1. amorphous form of InGaZnO<sub>4</sub>, O atom (bonded to 2 In and 2 Zn; 3.02 Å from the defect) at interstitial H (charge -1; as H on metal; nearest metals Zn at 1.6 Å, Ga at 1.8 Å, Ga at 2.7 Å, In at 3.1 Å and Ga at 3.3 Å): r²SCAN (remark: such values missed their lab check; a learned potential made the glass; usually not the lowest form at this charge; the sign means little, as η is near 1) quadrupole coupling C_Q of ¹⁷O -1.22 MHz, field-gradient asymmetry η 0.91